Computed values

cubic magnesium polonide (MgPo) in F-43m by PET-MAD-S 1.6 (machine-learned potential) -> isotropic aggregate V_P 2.952 km s⁻¹, transverse acoustic velocity v_T in polycrystalline form 1.465 km s⁻¹, Debye temperature (elastic) 147.4 K
monoclinic ordered In0.8Al0.1Ga0.1P0.6Sb0.4 in C2 by PET-MAD-S 1.6 (machine-learned potential) -> isotropic aggregate V_P 4.307 km s⁻¹, transverse acoustic velocity v_T in polycrystalline form 2.333 km s⁻¹, Debye temperature (elastic) 255.3 K
Mn5BeTe6 in Cm by r2SCAN (remark: not the ground state) -> isotropic aggregate V_P 3.686 km s⁻¹, transverse acoustic velocity v_T in polycrystalline form 1.784 km s⁻¹, Debye temperature (elastic) 191.0 K
half-Heusler TiPtGe in F-43m by LDA -> isotropic aggregate V_P 5.088 km s⁻¹, transverse acoustic velocity v_T in polycrystalline form 2.529 km s⁻¹, Debye temperature (elastic) 328.4 K
spinel zinc aluminum selenide by r2SCAN -> isotropic aggregate V_P 5.140 km s⁻¹, transverse acoustic velocity v_T in polycrystalline form 2.842 km s⁻¹, Debye temperature (elastic) 340.6 K
monoclinic AuCuV10 in C2/m by PBEsol (remark: doubtful: it relaxed to a cell whose proportions differ from the given one's by over 8%) -> isotropic aggregate V_P 6.035 km s⁻¹, transverse acoustic velocity v_T in polycrystalline form 3.003 km s⁻¹, Debye temperature (elastic) 425.4 K
orthorhombic ordered RbKZnSi0.5Ge0.5 in Amm2 by PBEsol -> isotropic aggregate V_P 2.982 km s⁻¹, transverse acoustic velocity v_T in polycrystalline form 1.609 km s⁻¹, Debye temperature (elastic) 168.9 K
tetragonal CoNi2Pd in I-4m2 by PBEsol -> isotropic aggregate V_P 5.894 km s⁻¹, transverse acoustic velocity v_T in polycrystalline form 3.128 km s⁻¹, Debye temperature (elastic) 460.5 K
Na4NiPtSe4 in Cm by PBEsol -> isotropic aggregate V_P 3.305 km s⁻¹, transverse acoustic velocity v_T in polycrystalline form 1.680 km s⁻¹, Debye temperature (elastic) 201.1 K
monoclinic Bi6CeLa2Sn3 in C2/m by r2SCAN -> isotropic aggregate V_P 2.815 km s⁻¹, transverse acoustic velocity v_T in polycrystalline form 1.222 km s⁻¹, Debye temperature (elastic) 132.6 K
cubic AgZn2Zr in Fm-3m by PET-OMat-S (machine-learned potential) -> isotropic aggregate V_P 4.381 km s⁻¹, transverse acoustic velocity v_T in polycrystalline form 2.211 km s⁻¹, Debye temperature (elastic) 286.8 K
orthorhombic ordered Sr0.5Ca2.5Sn5 in Amm2 by PBEsol -> isotropic aggregate V_P 3.477 km s⁻¹, transverse acoustic velocity v_T in polycrystalline form 1.923 km s⁻¹, Debye temperature (elastic) 210.7 K
monoclinic ordered Ga0.5Al0.5P0.25Sb0.75 in Cm by PBEsol -> isotropic aggregate V_P 4.735 km s⁻¹, transverse acoustic velocity v_T in polycrystalline form 2.686 km s⁻¹, Debye temperature (elastic) 298.2 K
cubic BaF8Ra3 in Pm-3m by HISS -> isotropic aggregate V_P 3.760 km s⁻¹, transverse acoustic velocity v_T in polycrystalline form 1.963 km s⁻¹, Debye temperature (elastic) 236.3 K
tetragonal ordered Cs0.25Rb0.25K0.5NaSe in I4mm by PBEsol -> isotropic aggregate V_P 3.300 km s⁻¹, transverse acoustic velocity v_T in polycrystalline form 1.791 km s⁻¹, Debye temperature (elastic) 191.2 K
tetragonal AlIrRhW in I4/mmm by PBEsol -> isotropic aggregate V_P 5.763 km s⁻¹, transverse acoustic velocity v_T in polycrystalline form 3.312 km s⁻¹, Debye temperature (elastic) 455.4 K
cubic Cl6PdTl2 in Fm-3m by PET-MAD-S 1.6 (machine-learned potential) -> isotropic aggregate V_P 2.438 km s⁻¹, transverse acoustic velocity v_T in polycrystalline form 1.333 km s⁻¹, Debye temperature (elastic) 149.4 K
Co3Zn in R-3m by PBEsol -> isotropic aggregate V_P 5.753 km s⁻¹, transverse acoustic velocity v_T in polycrystalline form 2.946 km s⁻¹, Debye temperature (elastic) 442.2 K
orthorhombic ordered Zr0.5Ti1.5TaGe2 in Amm2 by PBEsol -> isotropic aggregate V_P 5.696 km s⁻¹, transverse acoustic velocity v_T in polycrystalline form 3.295 km s⁻¹, Debye temperature (elastic) 429.6 K
monoclinic GaNi8Pt2 in C2/m by PBEsol -> isotropic aggregate V_P 5.322 km s⁻¹, transverse acoustic velocity v_T in polycrystalline form 2.679 km s⁻¹, Debye temperature (elastic) 396.1 K
rhombohedral Ca3PdPt2Sr in R3m by PBEsol -> isotropic aggregate V_P 3.513 km s⁻¹, transverse acoustic velocity v_T in polycrystalline form 1.867 km s⁻¹, Debye temperature (elastic) 214.7 K
cubic FeRuSnZr in F-43m by MACE-MPA-0 (machine-learned potential) -> isotropic aggregate V_P 5.599 km s⁻¹, transverse acoustic velocity v_T in polycrystalline form 3.030 km s⁻¹, Debye temperature (elastic) 397.7 K
cubic AgAuInY in F-43m by PET-OMAD-S (machine-learned potential) -> isotropic aggregate V_P 3.465 km s⁻¹, transverse acoustic velocity v_T in polycrystalline form 1.555 km s⁻¹, Debye temperature (elastic) 191.4 K
Mg2YSc3Pd6 in I4mm by PBEsol -> isotropic aggregate V_P 4.676 km s⁻¹, transverse acoustic velocity v_T in polycrystalline form 2.226 km s⁻¹, Debye temperature (elastic) 287.5 K
cubic trinickel silicide (Ni3Si) in Pm-3m by MACE-MPA-0 (machine-learned potential) -> isotropic aggregate V_P 6.565 km s⁻¹, transverse acoustic velocity v_T in polycrystalline form 3.507 km s⁻¹, Debye temperature (elastic) 528.1 K
Si3GeC2 in Cmc21 by r2SCAN -> isotropic aggregate V_P 9.361 km s⁻¹, transverse acoustic velocity v_T in polycrystalline form 5.849 km s⁻¹, Debye temperature (elastic) 811.8 K
monoclinic Al2AsGa4Sb5 in C2 by PBEsol -> isotropic aggregate V_P 4.381 km s⁻¹, transverse acoustic velocity v_T in polycrystalline form 2.507 km s⁻¹, Debye temperature (elastic) 274.3 K
Sn5GeSi5C in Cm by PET-OMat-S (machine-learned potential) -> isotropic aggregate V_P 4.794 km s⁻¹, transverse acoustic velocity v_T in polycrystalline form 2.727 km s⁻¹, Debye temperature (elastic) 310.2 K
orthorhombic ordered AlAs0.2Sb0.8 in Imm2 by PBEsol -> isotropic aggregate V_P 4.837 km s⁻¹, transverse acoustic velocity v_T in polycrystalline form 2.712 km s⁻¹, Debye temperature (elastic) 296.6 K
Ba2NiSbO6 in Fm-3m by PET-OMAD-S (machine-learned potential) -> isotropic aggregate V_P 5.954 km s⁻¹, transverse acoustic velocity v_T in polycrystalline form 3.393 km s⁻¹, Debye temperature (elastic) 479.5 K
triclinic ordered In0.125Ga0.375Al0.5Sb0.125As0.875 in P1 by PET-OMAD-S (machine-learned potential) -> isotropic aggregate V_P 4.773 km s⁻¹, transverse acoustic velocity v_T in polycrystalline form 2.679 km s⁻¹, Debye temperature (elastic) 306.7 K
Hf2MoPd in Fm-3m by PET-MAD-S 1.6 (machine-learned potential) -> isotropic aggregate V_P 4.535 km s⁻¹, transverse acoustic velocity v_T in polycrystalline form 2.573 km s⁻¹, Debye temperature (elastic) 325.7 K